We ran r2SCAN on Cd2Mg2S3Se (Pmm2) (at p = 3 GPa) and found that its distance from selenium to the furthest atom in its first coordination sphere is 2.597 Å and its relative change in volume ΔV/V_0 is -4.621 %.
When Se2S (C2) (+0.5% biaxial strain in the (010) plane) is calculated with HSE06+D3, the distance from selenium to the furthest atom in its first coordination sphere is 2.349 Å.
We ran r2SCAN on CdZnSSe (Pmm2) and found that its distance from selenium to the furthest atom in its first coordination sphere is 2.628 Å.
We ran r²SCAN+D3(BJ) on AlBiSe (P21/m) (-2.4% uniaxial strain parallel to [010]) and found that its distance from selenium to the furthest atom in its first coordination sphere is 2.466 Å and its mean transverse normal strain is 0.696 %.
We ran r²SCAN+D3(BJ) on ordered HfSe1.5Te0.5 (Cm) (at p = 4 GPa) and found that its distance from selenium to the furthest atom in its first coordination sphere is 2.657 Å and its relative change in volume ΔV/V_0 is -9.592 %.
When CdZn2Se3 (Imm2) is calculated with r2SCAN, the distance from selenium to the furthest atom in its first coordination sphere is 2.651 Å.
When Ca3Tl3SeS2Cl3 (Cm) (+2% uniaxial strain parallel to [100]) is calculated with r²SCAN+rVV10, the distance from selenium to the furthest atom in its first coordination sphere is 3.065 Å and the mean transverse normal strain is -0.583 %.
We ran r²SCAN+D3(BJ) on ordered SnS1.5Se0.5 (P-1) (+1.6% isotropic strain within the (100) plane) and found that its distance from selenium to the furthest atom in its first coordination sphere is 2.703 Å and its (100) out-of-plane strain is -1.231 %.
We ran r2SCAN on ordered PbSe0.6Te0.4 (Immm) and found that its distance from selenium to the furthest atom in its first coordination sphere is 3.182 Å.